DFT results

Calculations on a gallium dangling bond back-bonded to three nitrogen atoms near the interface of SiO2 on polar Al0.25Ga0.75N faces (0.6 Å into the Al0.25Ga0.75N from interface 1, the metal face, (0001), of Al0.25Ga0.75N against SiO2, total charge 0, reaction: among the atoms of Ga-Cl + H2O, a step that breaks Al-Cl and forms Al-O) with r2SCAN+rVV10 (remark: one path at one site in one model; a more direct path may be much lower; may include a change elsewhere in the stack; not checked against measurements) yield a transition state (TS) energy with the non-interacting neutral passivated defect and H2O gas molecule as the reference of 0.11 eV.
Calculations on a Si dangling bond back-bonded to two O atoms and one Si atom near the SiO2/Si0.75Ge0.25(110) interface (Si0.75Ge0.25 strained to Si) (1.4 Å into the amorphous SiO2 from interface 1, total charge 0, reaction: Si-Cl + H2O → Si-OH + HCl) with RPBE (remark: one path at one site in one model; a higher saddle may be missing; not checked against measurements) yield a transition state (TS) energy with the non-interacting neutral passivated defect and H2O gas molecule as the reference of 1.33 eV.